DFT results

crystal	case	theory	average Bader charge of Nb [e]	average Bader charge of Zr [e]	average Bader charge of Mg [e]	average Bader charge of O [e]
magnesium and niobium co-doped ZrO2, antipolar orthorhombic phase (Pbca), at 6.25% and 12.5% of cation sites, respectively	stress-free, one quasi-random Zr26Nb4Mg2O64 cell	r²SCAN+rVV10	2.87	2.69	1.78	-1.33